DFT results

MgGa2SiO6 (space group R3)
functional: HSE06
calculated band gap Eg: 5.59 eV

SnBr2 (space group Pnma), +3% uniaxial strain along [001]
functional: rSCAN
orientationally averaged effective hole mass (harmonic average): 1.585 m_0

LiYbTe₂ (space group Imma)
functional: HSE06
mean atomic volume: 27.4 Å³/atom

cubic SrTiO3 (space group Pm-3m), +4.5% shear strain between [001] and [110]
functional: PBEsol
remark: doubtful: two programs disagree under PBEsol
orientationally averaged effective hole mass (harmonic average): 1.138 m_0

LaYAl₂O₆ (space group Imm2), under uniaxial strain of +1.6% in the [100] direction, other dimensions fixed
functional: PBEsol
CBM effective mass: 0.78 m_0

In₂TaNbO₈ (space group P2), (010) plane strained biaxially by +1.2%
functional: PBEsol
strain energy: 2.778 meV atom⁻¹
mean in-plane stress σ∥ (positive = tensile): 3.315 GPa

NbRh (space group Pmma)
functional: PBEsol
near-Fermi-level density of states (DOS, window half-width ≈ 0.4 eV): 0.886 states/eV per atom
arithmetic mean of the Voigt and Reuss shear moduli: 81.21 GPa
VRH Young's modulus: 219.1 GPa
VRH Poisson's ratio: 0.349
longitudinal acoustic velocity (polycrystalline average): 5.748 km s⁻¹
transverse sound velocity vt of the polycrystalline aggregate: 2.768 km s⁻¹

KSbBr₄ (space group C2/m)
functional: SevenNet-0+D3(BJ) (machine-learned potential)
B0: 15 GPa